DFT results

compound	symmetry	method	result
calcium iron ruthenium germanide (CaFeRuGe2)	#119	HSE	elastic constant C13 69.09 GPa; elastic constant C33 184.8 GPa; elastic constant C44 63.17 GPa; largest spin moment on one atom 3.023 μB; Poisson's ratio (Hill average) 0.258; longitudinal speed of sound in a polycrystal 5.404 km/s
nickel magnesium germanide (NiMgGe)	#129	SG4	density of states within about 0.2 eV of the Fermi level 0.581 states/eV per atom